MnPO4 (space group Pnma)
functional: r2SCAN+U
calculated band-gap energy: 1.49 eV

CaSb2F8 (space group C2/m)
functional: r2SCAN+rVV10
magnetic moment: 0.00 μB/atom

MnNiSi (space group Pnma), (210) surface
functional: r²SCAN
work function: 4.86 eV

RbLiS (space group P4/nmm)
functional: r2SCAN+rVV10
B0: 29 GPa

AsP (space group R3m)
functional: r2SCAN+rVV10
formation enthalpy: 0.10 eV/atom

MgSiAsP (space group Cc)
functional: r2SCAN+rVV10
average volume per atom: 21.9 Å^3/atom

K8Sb2Se (space group P3m1)
functional: r²SCAN
magnetic moment: 0.00 μB/atom

Sc4Ga2O9 (space group P21/c)
functional: r²SCAN
formation enthalpy: -3.18 eV/atom